{"formula": "a-Hf0.6Nb0.4O2.2 deposited on 1L-MoS2", "xc": "dielectric-dependent PBE0", "remark": "a learned potential made the glass; this method failed its lab check", "theoretical insulator band gap [eV]": 5.517}
{"formula": "Ga (010)/Sc2O3 (110) (bixbyite structure)", "xc": "r²SCAN+rVV10", "equilibrium interface separation deq [angstrom]": 1.95}
{"formula": "ScPd3 on an InAlP2 (001) substrate", "xc": "r2SCAN", "interfacial energy [J/m2]": 0.03}
{"formula": "Pnma PtSi (100) on top of Cmcm CaSO4 (100)", "xc": "r²SCAN+rVV10", "remark": "this method failed a lab check: work of separation", "separation work [J/m2]": 0.73}
{"formula": "Y3Si5 on an AlN (000-1) substrate", "xc": "r²SCAN with HSE06 band edges", "remark": "this method failed its lab check", "n-type barrier height [eV]": 2.08, "p-type barrier height [eV]": 3.53}
{"formula": "LaRh2 on 3C-SiC(110)", "xc": "r2SCAN", "interfacial energy [J/m2]": 1.39}
{"formula": "a-HfO2–Hf3Pd interface", "xc": "r2SCAN", "remark": "a learned potential made the glass; this method failed a lab check: effective work function on HfO₂", "metal gate effective work function [eV]": 3.513}
{"formula": "NiSb on a β-Ga2O3 (100) substrate", "xc": "r²SCAN with HSE06 band edges", "remark": "this method failed its lab check", "n-type barrier height [eV]": 0.96, "p-type barrier height [eV]": 3.23}
{"formula": "a-Al2Ti2O7 deposited on SiGe", "xc": "r²SCAN with hybrid band edges", "remark": "a learned potential made the glass; this method failed its lab check", "CBM of Al2Ti2O7 relative to SiGe [eV]": 1.035, "VBM of SiGe relative to Al2Ti2O7 [eV]": 3.654}
{"formula": "I4/mcm BaTe2 (101) with a Pnma ZrGe (001) overlayer", "xc": "r²SCAN+rVV10 with HSE06 band edges", "remark": "this method failed a lab check: a barrier's change between two metals on one substrate", "n-type barrier height [eV]": 1.27, "p-type barrier height [eV]": -0.19}
{"formula": "ZnTe/InAs0.625P0.25Sb0.125 on GaSb(110)", "xc": "HSE06 + spin-orbit coupling", "remark": "this method failed a lab check: barrier for electrons", "CBM of InAs0.625P0.25Sb0.125 relative to ZnTe [eV]": -1.471}
{"formula": "R3m InSe (0001)/P-3m1 La2O3 (0001) stack", "xc": "r²SCAN+rVV10 with HSE06 band edges", "VBM of InSe relative to La2O3 [eV]": 0.56, "CBM of InSe relative to La2O3 [eV]": -3.59}
{"formula": "Be (0001)/Cu2O (111) (cuprite structure)", "xc": "r²SCAN+rVV10 with HSE06 band edges", "n-type barrier height [eV]": 0.76}
{"formula": "Pm-3m K3AuO (110)/R-3c Ba3W2O9 (01-12) stack", "xc": "r²SCAN+rVV10 with HSE06 band edges", "VBM of K3AuO relative to Ba3W2O9 [eV]": 3.15, "CBM of K3AuO relative to Ba3W2O9 [eV]": -0.37}
{"formula": "Pt3Tl on amorphous Al2O3", "xc": "r2SCAN", "remark": "a learned potential made the glass", "vacuum work function of the electrode cleaved from the insulator [eV]": 4.463, "ideal work of separation with unrelaxed surfaces [J/m2]": 0.643}
{"formula": "RuB2 on an O-terminated diamond (001) substrate", "xc": "r²SCAN with HSE06 band edges", "remark": "this method failed its lab check", "n-type barrier height [eV]": 2.31, "p-type barrier height [eV]": 2.98}
{"formula": "V4As3 on an InGaP2 (110) substrate", "xc": "r2SCAN", "interfacial energy [J/m2]": 1.00}
{"formula": "a-Sr2Tb2O5 deposited on GaN", "xc": "r²SCAN with hybrid band edges", "remark": "a learned potential made the glass; 4f levels left out", "VBM of GaN relative to Sr2Tb2O5 [eV]": 0.488}
{"formula": "Pd(111) on Pt-ended PtCoO2(0001) (delafossite structure)", "xc": "r²SCAN+rVV10", "ideal work of separation (W_sep) [J/m2]": 4.84, "work of adhesion (lesser of the work of separation and twice the metal surface energy) [J/m2]": 3.78, "wetting angle [degrees]": 0, "equilibrium interface separation deq [angstrom]": 2.32}
{"formula": "Pnma PtSi (011) on top of P-3m1 PtSe2 (0001)", "xc": "r²SCAN+rVV10", "separation work [J/m2]": 0.80, "shortest interatomic distance across the interface [angstrom]": 2.39, "ΔΦ (PtSi relative to PtSe2) [eV]": 0.05}
{"formula": "P4_12_12 SiO2 (101) with a R-3m Sb (0001) overlayer", "xc": "r²SCAN+rVV10 with HSE06 band edges", "remark": "this method failed a lab check: a barrier's change between two metals on one substrate", "n-type barrier height [eV]": 3.09, "p-type barrier height [eV]": 4.46}
{"formula": "Fm-3m PbS (100) with an Im-3m Ta (100) overlayer", "xc": "r²SCAN+rVV10 with HSE06 band edges", "remark": "this method failed a lab check: a barrier's change between two metals on one substrate", "p-type barrier height [eV]": 0.33}
{"formula": "ScIr2 on a Si (001) substrate", "xc": "r²SCAN with HSE06 band edges", "remark": "this method failed its lab check", "n-type barrier height [eV]": 0.56, "p-type barrier height [eV]": 0.56}
{"formula": "C2/c Cu6Sn5(110) on I4/m Ga2Te5(101)", "xc": "r²SCAN+rVV10 with HSE06 band edges", "remark": "this method failed a lab check: a barrier's change between two metals on one substrate", "n-type barrier height [eV]": 0.68, "p-type barrier height [eV]": 0.81}
{"formula": "P63/mmc MoS2(0001) on Pnma YScO3(110)", "xc": "r²SCAN+rVV10 with HSE06 band edges", "VBM of MoS2 relative to YScO3 [eV]": 0.48, "CBM of MoS2 relative to YScO3 [eV]": -4.38}
{"formula": "a-Ga2O3 deposited on SiGe3", "xc": "dielectric-dependent PBE0", "remark": "a learned potential made the glass; this method failed its lab check", "theoretical insulator band gap [eV]": 4.686}
{"formula": "Fm-3m GeTe (110) on top of Fd-3m Lu2Ti2O7 (110)", "xc": "r²SCAN+rVV10", "separation work [J/m2]": 0.53, "shortest interatomic distance across the interface [angstrom]": 1.83, "interface dipole barrier [eV]": 1.07}
{"formula": "Pnma PtSi (011) on top of Pnma GeS (100)", "xc": "r²SCAN+rVV10", "shortest interatomic distance across the interface [angstrom]": 2.31, "interface dipole barrier [eV]": 0.91}
{"formula": "R-3m GeSb2Te4(0001) on I4/mcm TlInTe2(100)", "xc": "r²SCAN+rVV10 with HSE06 band edges", "VBM of GeSb2Te4 relative to TlInTe2 [eV]": 0.89}
{"formula": "I4/mmm Gd2BiO2(001) on Cmc21 Bi2SiO5(100)", "xc": "r²SCAN+rVV10", "remark": "this method failed a lab check: work of separation", "separation work [J/m2]": 3.18}
{"formula": "(010)-oriented NiGe contact on (001)-oriented germanium, with selenium substituted for germanium at the interface", "case": "1.55×10¹⁴ per cm²", "xc": "HSE06", "remark": "a coarse k-mesh; an idealized interface; the same calculation in r2SCAN failed its lab check", "dopant-induced shift of the electron Schottky barrier [eV]": -0.02}
{"formula": "V3Sn on a diamond (110) substrate", "xc": "r2SCAN", "interfacial energy [J/m2]": 2.79}